Calculated properties

Compound, Symmetry, Case, Theory, Calculated minimum vertical band gap [eV]
orthorhombic Ba4SeTe3, No. 65, -0.8% biaxial strain in the (001) plane, DFT (LDA), 1.506
ScGaAl2N4, Pm, -1.5% biaxial strain in the (100) plane, DD-RSH-CAM, 5.094
full-Heusler VFe2Ga, -, -, SCAN, 0.603
Zn2Al2Se5, P-3m1, -, HSE06+D3, 1.490
tetragonal MgS, No. 136, -, hybrid DFT (HSE06), 4.526
orthorhombic YAl2N3, No. 36, -, DFT (r2SCAN), 2.836
tetragonal RbMg4Sb3, No. 123, -, PBEsol+D3, 1.092
LiCdPTe4, I-4, -, DFT (PBEsol), 1.027